Q: What does ωB97M-V//ωB97X-D3(BJ) give for the reactant complex of the gas-phase ligand exchange SiH(N(CH3)2)3 + AlH3 → SiH2(N(CH3)2)2 + AlH2(N(CH3)2) (spin singlet) (remark: not checked against measurements)?
A: The enthalpy relative to the separated reactants at 298 K is -112.1 kJ mol⁻¹.